triclinic Bi3 O32 V16 in No. 1 / r2SCAN+U / net spin moment (with spin-orbit coupling) 22.87 μB per formula unit
hexagonal Au1 C2 Sc4 Sn1 in No. 187 / r²SCAN / net spin moment (with spin-orbit coupling) 0.64 μB per formula unit
trigonal Fe5 Sn1 in No. 164 / r²SCAN / net spin moment (with spin-orbit coupling) 13.04 μB per formula unit
hexagonal B1 Co4 U1 in No. 191 / r²SCAN / net spin moment (with spin-orbit coupling) 1.62 μB per formula unit